According to DFT (r2SCAN), TlPbCl3 [#161] has an ε∞ of 4.05.
According to DFT (r2SCAN), chalcopyrite ZnSnP2 [I-42d] has an ε∞ of 10.56, a frequency of the lowest-lying optic mode at the zone centre of 86 cm^-1 and a max. Gamma-point phonon frequency (incl. LO/TO splitting) of 360 cm^-1. In the lab, it shows an electronic permittivity of 8.08 (chalcopyrite, 300 K).